The (11-20) surface plane of Ir₃Si₂ (No. 164) was studied in LDA, where its vacuum work function equals 5.40 eV.
Within r²SCAN, the (110) surface plane of body-centered cubic Ta is found to have a vacuum work function of 4.84 eV. In the lab, it shows a work function of 4.74 eV (single crystal, (110) face, recommended from several methods).
The (001) surface plane of HfNbGe (No. 139) was studied in PBEsol, where its vacuum work function equals 3.34 eV.
Within r²SCAN, the (015) surface plane of Ba₃Pt₄As₄ (No. 71) is found to have a vacuum work function of 3.64 eV.
Within PBEsol, the (110) surface of Zr2Au3 (P4/nmm) is found to have a vacuum work function of 4.32 eV.
Within r²SCAN, the (110) surface of ThMgAu2 (Fm-3m) is found to have a vacuum work function of 3.27 eV.
The (112) surface plane of BaGaBi₂ (No. 139) was studied in r2SCAN+rVV10, where its vacuum work function equals 3.33 eV.
The (111) surface plane of Pd₅AgP (No. 123) was studied in r²SCAN, where its vacuum work function equals 4.91 eV.
The (103) surface of Hf2Ga (I4/mcm) was studied in r²SCAN, where its vacuum work function equals 3.75 eV.
Within r2SCAN+rVV10, the (010) surface plane of CrB-type NiB (no spin) is found to have a vacuum work function of 5.15 eV.
Within r2SCAN+rVV10, the (011) surface plane of Ni₃B (No. 62) (no spin) is found to have a vacuum work function of 4.89 eV.
Within RPBE, the (31-3) surface of Pd5Au7 (C2/m) is found to have a vacuum work function of 5.09 eV.
The (100) surface plane of rock-salt ScAs (No. 225) was studied in r2SCAN+rVV10, where its vacuum work function equals 4.39 eV.
Within r²SCAN, the (110) surface plane of HfNb₂Re (No. 225) is found to have a vacuum work function of 4.39 eV.
The (10-11) surface plane of Mg₂RhCu₃ (No. 166) was studied in r²SCAN, where its vacuum work function equals 3.58 eV.
Within r²SCAN, the (0001) surface plane of Hf₃Nb₂Ga₃ (No. 193) is found to have a vacuum work function of 3.64 eV.